intermediate in the aqueous cleavage of the Si-H bond of Si(SiH3)3-H (a cluster model of silicon) by F⁻, 1 further explicit water, etchant at 1 mol/L, associative path; at this point: adduct
functional: ωB97M-V/SMD//B3LYP-D4
Wiberg bond index (WBI) for the Si-H bond to the departing group: 0.90
central Si atomic charge (IAO): 0.38 e
q_IAO(leaving H): -0.15 e
Wiberg bond index of the newly formed Si–F bond: 0.28

cubic BAs in F4̄3m, No. 216, point defect Pᵢ, in the q = +1 charge state
functional: HSE06
remark: from a small supercell, whose images affect the defect strongly
nearest-neighbor P–B distance: 1.78 Å
radial force constant of the shortest P–B pair: 23.6 eV/Å²
P–As distance to the 2 nearest As neighbors: 2.21 Å
P–As bond-stretching stiffness for each of the 2 As atoms closest to P: 12.8 eV/Å²
2nd to 3rd shortest P–B interatomic distance: 2.56 Å
bond-stretching force constant between phosphorus and each of its 2nd to 3rd closest boron atoms: 1.9 eV/Å²

SiH₃CH₃ adsorbed on Co/Si-terminated CoSi(100) precovered with 1.3 iPr-amd per nm², 1.56 nm² cell, iPr-amd: N,N'-diisopropylacetamidinate
functional: rev-vdW-DF2
remark: it may split as it lands
net Bader charge of the adsorbate: -0.19 e
ΔΦ_ads: -0.07 eV
top harmonic vibrational frequency of the adsorbed species: 3016 cm-1

an interstitial N2 molecule in amorphous In-Ga-Zn oxide (In:Ga:Zn = 1:2:1), mean over sites beside voids
functional: HSE06 + transition-state theory with r2SCAN prefactors
remark: a learned potential made the glass; not checked against measurements; a lower hop is often missed; one hop doesn't show how mobile it is
log10 of the lowest-energy-barrier N₂ hop rate per second at 100 °C (charge 0): -16.4
log10 of the lowest-energy-barrier N₂ hop rate per second at 250 °C (charge 0): -8.1
log10 of the lowest-energy-barrier N₂ hop rate per second at 400 °C (charge 0): -3.6

rhombohedral BaTiO₃ in R3m, No. 160, point defect Si(Ba), chemical potentials referenced to the elemental phases
functional: rev-vdW-DF2 with HSE06 band edges
remark: not checked against measurements
defect formation energy at mid-gap: 3.02 eV
favoured charge state with the Fermi energy at the middle of the band gap: 2 e

(111)-oriented germanium in which every top surface atom carries one H atom, etch step (*Ge)GeH2(OH) + HF(g) + H2O(g) → *GeH + GeH2F(OH)(g) + H2O(g) (HF breaking the last Ge-Ge back bond, with H2O as the proton's relay), 1.25 nm² slab model
functional: r2SCAN+rVV10
r(Ge–H) (newly formed bond, product): 1.54 Å

bare monoclinic ZrO2(-111), band of the rock of CH3 bonded to Si (the higher in wavenumber of 2 such; 3 modes per cell) at the reacting site after the step SiMe3(NMe2) → SiMe3* + NMe2*, 1.3 nm² cell
functional: PBEsol
remark: not checked against measurements; the product may have lower forms
IR intensity per cell with the field normal to the surface: 7.3 km/mol

alpha-GaN, As(N)-Sc(Ga) pair, charge +2, spin 1, about Cs symmetry, nucleus: N with 4 Ga at 1.91 to 1.97 Å, 3.23 Å from the atom with the most spin, mean of 4 alike
functional: PBEsol on HSE06 geometries
isotropic part of the nitrogen-14 hyperfine tensor: 2.52 MHz
dipolar hyperfine coupling T of ¹⁴N (A∥ = A_iso + 2T): 2.21 MHz
e²Qq/h (¹⁴N): -0.38 MHz
integrated spin magnetization in the atom's Voronoi volume: 0.091 electrons

reaction EtCpH* → (EtCp)* + H* on Si-terminated NiSi2(111) precovered with 13.0 Si per nm², 1.15 nm² cell, EtCpH: 1-ethylcyclopentadiene
functional: harmonic transition-state theory on rev-vdW-DF2
remark: this method missed its lab check on clean surfaces' barriers; the surface itself rearranges; the layer rearranges into a higher form than its reference, and a lower one may exist; the barrier may be too high, as the path starts above the reactants' lowest state
log₁₀(k_−1/s⁻¹), reverse step, per site with θ = 1 for each reacting adsorbate, T = 300 °C: 4.6

the reaction SiH3Cl* → SiH3* + Cl* on Si-terminated CoSi2(111) precovered with 9.9 Cl per nm², 1.12 nm² cell
functional: harmonic transition-state theory on RPBE//rev-vdW-DF2
remark: the surface itself rearranges; the layer has a lower arrangement that the search missed; the saddle has no imaginary mode on a rigid slab; the layer rearranges into a higher form than its reference, and a lower one may exist; may include a further rebuilding of the surface; DFT didn't follow the whole path; the reactant is unbound in this method, so this means little
log10(k_f/s⁻¹) at 200 °C: -45.7
log10(k_f/s⁻¹) at 300 °C: -36.0
log10(k_f/s⁻¹) at 400 °C: -29.2

adsorbed layer of Cl atoms on Al-terminated Ni₂Al₃(101̄1), lateral cell area: 1.21 nm²
functional: optB88-vdW//rev-vdW-DF2
remark: not checked against measurements
integral formation energy per adsorbate at 0.8 nm⁻², referred to gaseous Cl₂: -2.98 eV
integral formation energy per adsorbate at 4.1 nm⁻², referred to gaseous Cl₂: -2.85 eV
integral formation energy per adsorbate at 5.8 nm⁻², referred to gaseous Cl₂: -2.70 eV
integral formation energy per adsorbate at 8.3 nm⁻², referred to gaseous Cl₂: -2.54 eV
integral formation energy per adsorbate at 9.9 nm⁻², referred to gaseous Cl₂: -2.43 eV
integral formation energy per adsorbate at 10.8 nm⁻², referred to gaseous Cl₂: -2.32 eV

monoclinic HfO₂(1̄11), initially bare, with O replaced by S at 5.3 per nm², recoil ejection of HfS3 from the surface, outward-normal kick to the whole HfS₃ group incl. shared ligands, 3 Hf-O and 5 S-Hf bonds to the surface, Hf 1.44 Å below the highest atom, 1.31 nm² cell, 0 K, one trajectory, 17.5 eV recoil
functional: r2SCAN molecular dynamics
ejection angle from the surface normal as the HfS₂ clears the surface: 15 deg
in-plane COM kinetic energy of the outgoing HfS₂ as it escapes the surface: 0.09 eV
rovibrational kinetic energy of HfS₂ as it clears the surface: 0.72 eV
slab kinetic energy as HfS₂ clears the surface: 2.90 eV
Δr_max of the slab atoms as the ejected HfS₂ comes clear: 0.72 Å

β-phase Si₃N₄(0001) at coverages of 6.0 NH₂ nm⁻² and 6.0 NH nm⁻², reaction N-H* + N-AlMe(OiPr)* → (N)2Al(OiPr)* + CH4 (later ligand exchange; following N-H* + AlMe2(OiPr) → N-AlMe(OiPr)* + CH4; the grafted Al is bonded to one N and two NH2 of the surface), lateral cell size 1.50 nm²
functional: HSE06-D3(BJ)//r2SCAN+rVV10
remark: not checked against measurements
reaction energy, separated-product limit, at the best site found: -0.48 eV

ferroelectric LiTaO₃ in R3c, No. 161, point defect Au(Ta)
functional: r2SCAN
Bader charge on Au for defect charge state q = +3: 1.85 e
Bader charge on Au for defect charge state q = +2: 1.87 e
Bader charge on Au for defect charge state q = +1: 1.84 e
Bader charge on Au for defect charge state q = 0: 1.79 e
Bader charge on Au for defect charge state q = -1: 1.56 e
Bader charge on Au for defect charge state q = -3: 1.02 e

first-order saddle point on the gas-phase protolysis pathway from B(CH₃)(OH)₂ + H₂O to B(OH)₃ + CH₄, along the singlet reaction coordinate
functional: ωB97X-D3(BJ)
modulus of the imaginary frequency ω‡: 1424 cm-1
r(B–H) for the extra bond linking the two reactants: 1.49 Å
MBO of the extra B–H bond between the two reactants: 0.17
Hirshfeld group charge Q of the atoms originating from the first reactant: -0.08 e

gallium zinc oxide (amorphous, 5 Ga per 1 Zn), O atom (neighbours Ga at 1.87 Å (which has 5 O), Ga at 1.95 Å (6 O), Ga at 1.98 Å (5 O), Ga at 2.34 Å (4 O); 3.74 Å from the defect) at an O vacancy (charge 0; the missing O was bonded to 3 Ga; nearest metals Ga at 1.5 Å, Ga at 1.6 Å, Ga at 2.2 Å, Ga at 3.1 Å and Zn at 3.5 Å), 1 eV broadening, energies calibrated against the measured ZnO peak
functional: LAK with a full core hole on r2SCAN geometries
remark: not checked against measurements; a learned potential made the glass
σ_peak (O K-edge absorption, 1st of 3 peaks): 1.27 Mb
σ_peak (O K-edge, 2nd of 3 peaks): 0.77 Mb
maximum cross-section of the 3rd of 3 peaks in the O K-edge absorption spectrum: 0.43 Mb

α-cristobalite SiO₂(101) with 4.9 F atoms per nm², ligand transfer F* + BF2Cl → Cl* + BF3, which hands Cl to a top Si atom (originally bonded to 3 O and 1 F), A = 1.63 nm² per surface cell
functional: r2SCAN+rVV10
length of the Cl–Si bond formed in the reaction, in the product geometry: 2.01 Å

an extra Ca atom in amorphous In2O3, Fermi level at mid-gap
functional: HSE06 on r2SCAN geometries
remark: not checked against measurements; a learned potential made the glass
equilibrium charge state: 2 e

third transition state in the aqueous cleavage of the Si-O bond of SiF3-OAl(OH)2(H2O) (a cluster model of a silicate of Al) by H3PO4, 3 further explicit waters, etchant at 1 mol/L, associative path; at this point: Si-O forms
functional: ωB97M-V/SMD//B3LYP-D4
Wiberg bond index (WBI) for the Si-O bond to the departing group: 0.51
central Si atomic charge (IAO): 2.02 e
q_IAO(leaving O): -0.84 e

vapor-phase oxidative addition of HF at the metal center of Ru(dmbd)(CO)₂ leading to RuH(dmbd)F(CO)₂, dmbd: 2,3-dimethylbutadiene
functional: transition-state theory with Eckart tunneling on PW6B95-D3(BJ)//ωB97X-D3(BJ)
remark: the same calculation in ωB97M-V missed its lab check on rates; part of the path wasn't followed, so the barrier may be higher; may be far slower at low pressure
base-10 logarithm of the limiting high-pressure rate constant k_∞ in cm³ molecule⁻¹ s⁻¹ at 100 °C: -25.0
base-10 logarithm of the limiting high-pressure rate constant k_∞ in cm³ molecule⁻¹ s⁻¹ at 200 °C: -22.6
base-10 logarithm of the limiting high-pressure rate constant k_∞ in cm³ molecule⁻¹ s⁻¹ at 300 °C: -20.9
base-10 logarithm of the limiting high-pressure rate constant k_∞ in cm³ molecule⁻¹ s⁻¹ at 400 °C: -19.7

4H-SiC in P63mc, F on C's site next to a vacancy of C, on the quasi-cubic site of C and the quasi-cubic site of C, net spin 0 μB at charge +1 and 1 μB at charge 0, in a metastable form at charge +1
functional: r2SCAN
mass-weighted displacement ΔQ between charge states +1 and 0: 3.20 amu^½ Å
maximum ionic displacement between the +1 and 0 charge states: 0.63 Å

bilayer of GaSe-type GaInSe2 (Se-In-Ga-Se from the bottom) on SnSe2 in AbC BaaB stacking, stacking listed bottom to top, anions in uppercase, layers strained to a common in-plane lattice constant
functional: HSE06 on r2SCAN+rVV10 geometries
remark: not checked against measurements
calculated VBM–CBM gap: 1.31 eV

bixbyite In₂O₃ exposing an adsorbate-free (111) plane, surface In atom (bonded to 5 O, and to Cl of the adsorbate; 0.8 Å below the adsorbate-free surface's top heavy atom; one of 2 alike) beside reacted SiHCl3 (split into Cl2HSi (on O) and Cl (on In)), adsorbed at an areal density of 0.56/nm²
functional: r2SCAN on r2SCAN+rVV10 geometries
remark: other products may be lower
ground-state partial charge on In from Bader analysis: 1.90 e
Bader charge on In in the core-hole state, including the charge of the hole: 2.31 e
range of initial-state In 3d5/2 core-level shifts among like atoms (max − min): 0.25 eV

slab of hexagonal wurtzite Al₀.₇₅Y₀.₂₅N(0001) in contact on both sides with the B-terminated surface of short-circuited ZrB₂(0001) electrodes, 8-cation-layer monodomain film, minority cations ordered in zigzag chains, sharp interfaces, AlB₂-structure ZrB₂ electrodes strained to the film lattice
functional: RPBE on r2SCAN+rVV10 geometries
remark: not checked against measurements; the electrode is strained by up to 5.6%
E_⊥ in the film (normal to the film plane, negative if opposing P): 5.4 MV/cm

HfSiO₄ (amorphous), reaction Hf-O + H2S → Hf-SH + H-O of one molecule with one Hf-O bond, one site selected for low TS energy, d(Hf–O) = 2 Å, ∠Hf–O–Si = 164°, attacked Hf with 6 O neighbors, leaving O with 1 Si and 1 Hf
functional: r2SCAN+rVV10
remark: a learned potential made the glass; other bonds change too
ZPE(pre-reaction complex) − ZPE(free molecule) − ZPE(empty glass): 0.09 eV

interstitial H near the interface of HfO2 on In-terminated InP(001), 1.3 Å into the InP from interface 2, the lower cation-terminated (001) face of InP against HfO2, bonded to 1 O at charge +1, bonded to 1 Hf + 1 In at charge -1, Fermi level at the VBM of InP, against H2 molecules
functional: r2SCAN
remark: one site in one model; its depth differs with its charge; not checked against measurements
E^f (q = +1): -1.21 eV
E^f (q = -1): 2.12 eV

Ti diffusion along the Σ3 (112)[1-10] symmetric tilt grain boundary in bcc Mo
functional: PBEsol
remark: the same calculation in r2SCAN missed its lab check
energy of Ti in the substitutional position above its ground-state configuration there: 0.00 eV
excess energy of the Ti_Mo–V_Mo defect complex over the most favorable Ti state there: 2.70 eV

CH₃C(O)₂CHC(CH₃)O(a) → CH₃C(O)₂CHC(CH₂)O(a) + H(a) on the Ir(100) facet
functional: optB88-vdW//rev-vdW-DF2
remark: the same calculation in rev-vdW-DF2 missed its lab check
energy barrier for the surface reaction from the adsorbed initial state: 0.46 eV

the reaction N2O* → NO* + N* on Rh(111) precovered with 9.9 O per nm², 1.01 nm² cell
functional: harmonic transition-state theory on RPBE//rev-vdW-DF2
remark: the barrier may be far too high, as the path may not begin at the reactant's lowest pose; the layer rearranges into a higher form than its reference, and a lower one may exist; the search may have missed a lower arrangement of the layer; the saddle is mainly another motion than the bond's breaking
log10 of the reactive uptake coefficient at 300 °C, excluding site blocking by the layer: -20.3

GaH₂F + AlH₃ → GaH₃ + AlH₂F (gas-phase ligand exchange)
functional: ωB97M-V//ωB97X-D3(BJ)
remark: not checked against measurements
heat of reaction ΔH at 298 K: -87.2 kJ/mol
reaction free energy ΔG at 100 °C and 1 bar: -86.8 kJ/mol
reaction free energy ΔG at 200 °C and 1 bar: -86.6 kJ/mol
reaction free energy ΔG at 300 °C and 1 bar: -86.5 kJ/mol
reaction free energy ΔG at 400 °C and 1 bar: -86.3 kJ/mol

V_Al near the interface of coherently strained Al₀.₂₅Ga₀.₇₅N on GaN(0001), in Al₀.₂₅Ga₀.₇₅N, 6.1 Å from interface 2 (GaN (0001̄), N face, against Al₀.₂₅Ga₀.₇₅N), 4 N neighbours
functional: HSE06
remark: one site in one model; this method missed its lab check
defect effective U parameter centered on charge state -1: 0.39 eV

N,F-codoped tetragonal Hf₀.₅Zr₀.₅O₂ (P42/nmc) with anion-site fractions of 1.56% N and 1.56% F, fully relaxed Hf₁₆Zr₁₆O₆₂NF supercell, one special quasi-random structure
functional: PBEsol
remark: the same calculation in r2SCAN+rVV10 missed its lab check
energy relative to the polar orthorhombic Pca2_1 phase: 52.8 meV per formula unit